Within rev-vdW-DF2, cyclo[CH2CH2CH2CHCH] adsorbed on N-terminated ε-TaN(10-11) is found to have a closest C(ads)–Ta(surf) contact of 2.22 Å, a closest H(ads)–Ta(surf) contact of 2.13 Å, a max. C-C bond length (adsorbate) of 1.55 Å and an intra-adsorbate C–H bond length of 1.15 Å.